Simulation summary

## RuCp2 adsorbed on zinc-blende ZnS(110), with one H2S for each top Zn, a third of them split into SH and H, coverage 0.82 per nm², intact
RPBE-D3//r2SCAN+rVV10 results
remark: not checked against measurements; the surface is metastable, as it has a lower form
adsorption energy (negative if bound): -0.70 eV

## Si(OEt)4 adsorbed on bare wurtzite ZnO(10-10), coverage 0.54 per nm², intact
r2SCAN+rVV10 results
remark: not checked against measurements
adsorption energy (negative if bound): -2.91 eV

## W(NtBu)2(NMe2)2 adsorbed on bare β-Ga2O3(010), coverage 0.49 per nm², intact
rev-vdW-DF2//r2SCAN+rVV10 results
remark: not checked against measurements; the surface is metastable, as it has a lower form
adsorption energy (negative if bound): -3.73 eV

## Si2Cl6 adsorbed on Si-terminated CoSi2(111) precovered with 5.4 Co per nm², 1.12 nm² cell
r2SCAN+rVV10//rev-vdW-DF2 results
remark: the same calculation in rev-vdW-DF2 missed its lab check on clean surfaces; may include the slab's own magnetism
adsorption energy E$_{ads}$ (negative = bound): -1.10 eV

## AlI on the θ-CuAl$_2$(101) surface terminated by Al and Cu
rev-vdW-DF2 results
remark: this method missed its lab check
adsorption energy E$_{ads}$ (negative = bound): -2.01 eV
formation energy relative to Al(s), HI(g) and H$_2$(g): -1.52 eV

## MoF5 adsorbed on Si-terminated tetragonal MoSi2(112) precovered with 6.5 Cl per nm², 1.24 nm² cell
RPBE//rev-vdW-DF2 results
remark: the same calculation in rev-vdW-DF2 missed its lab check on clean surfaces; the surface itself rearranges; the layer rearranges into a higher form than its reference, and a lower one may exist; may include a further rebuilding of the surface
adsorption energy E$_{ads}$ (negative = bound): -0.06 eV

## WOCl$_4$ on Si-terminated tetragonal WSi$_2$(112) with 3.2 N(CH$_3$)$_2$ nm⁻² preadsorbed, 1.24 nm² cell
r2SCAN+rVV10//rev-vdW-DF2 results
remark: the same calculation in rev-vdW-DF2 missed its lab check on clean surfaces
adsorption energy E$_{ads}$ (negative = bound): -2.44 eV

## Pt(MeCp)Me3 adsorbed on Ge(100)-(2×1), with one Cl on each dimer atom, coverage 0.78 per nm², intact
ωB97M-V//r2SCAN+rVV10 results
remark: not checked against measurements
adsorption energy (negative if bound): -0.56 eV

## SiH$_4$ adsorbed on Si-terminated Mo$_3$Si(110) precovered with 8.9 Cl per nm², 1.35 nm² cell
RPBE//rev-vdW-DF2 results
remark: the same calculation in rev-vdW-DF2 missed its lab check on clean surfaces
adsorption energy E$_{ads}$ (negative = bound): 0.04 eV

## Si$_2$Cl$_6$ adsorbed on Si-terminated TaSi$_2$(10$\bar{1}$2) precovered with 5.2 I per nm², 1.53 nm² cell
RPBE//rev-vdW-DF2 results
remark: the same calculation in rev-vdW-DF2 missed its lab check on clean surfaces
adsorption energy E$_{ads}$ (negative = bound): 0.35 eV
adsorption energy penalty vs. the clean surface (positive = weaker binding): -0.07 eV

## CH4 adsorbed on hydroxylated α-Al2O3(0001), with 5.1 terminal OH and 5.1 bridging OH per nm², coverage 0.73 per nm², intact
rev-vdW-DF2//r2SCAN+rVV10 results
remark: not checked against measurements
adsorption energy (negative if bound): -0.14 eV

## HfCp2Me2 adsorbed on bare Ru(0001), coverage 0.99 per nm², intact
rev-vdW-DF2 results
remark: the same calculation in r2SCAN+rVV10 missed its lab check; partly dissociated, with a bond stretched by over 18%
adsorption energy (negative if bound): -2.59 eV

## RhCl(CO)$_2$ on the (211) surface of rhodium precovered with 3.7 silicon atoms per nm², 1.07 nm² cell
rev-vdW-DF2 results
remark: this method missed its lab check on clean surfaces; a bond is so stretched that an adsorbate may be little more than its pieces; a ligand is bound by another atom than usual; an adsorbed state may be short-lived; it may split as it lands
adsorption energy E$_{ads}$ (negative = bound): -4.48 eV

## SiHCl3 adsorbed on Ni/Si-terminated NiSi(111) precovered with 1.9 acac per nm², 1.54 nm² cell, acac: acetylacetonate
RPBE//rev-vdW-DF2 results
remark: the same calculation in rev-vdW-DF2 missed its lab check on clean surfaces
adsorption energy E$_{ads}$ (negative = bound): 0.32 eV

## WCl$_5$ on Si$_{0.5}$Ge$_{0.5}$(100)-(2×1):Cl, one Cl on every dimer atom, coverage 0.82 per nm², intact
RPBE-D3//r2SCAN+rVV10 results
remark: not checked against measurements; one random arrangement of the alloy
adsorption energy (negative if bound): -0.38 eV

## HBr adsorbed on AlN(10-10), with one OH on each top Al and one H on each top N, coverage 1.08 per nm², intact
RPBE-D3//r2SCAN+rVV10 results
remark: not checked against measurements; the surface is metastable, as it has a lower form; at best metastable, as a reacted form is lower in r2SCAN+rVV10
adsorption energy (negative if bound): -0.24 eV